## vitreous In2O3, reaction In-O + H2O → In-OH + H-O of one molecule with one In-O bond, at one 2.19 Å bond picked as typical, with the attacked In bonded to 6 O, and the leaving O to 4 In at angles of 98°, 106° and 108° to the bond, in the product
r²SCAN+rVV10 results
remark: a learned potential made the glass; other bonds change too; the molecule falls apart with no barrier; the attacked bond doesn't fully break
Bader effective charge of the In being attacked: 1.97 e
net Bader charge on the departing O: -1.31 e
atoms-in-molecules (AIM) net charge of the molecule's oxygen: -1.36 e
net Bader charge on the transferring H: 0.64 e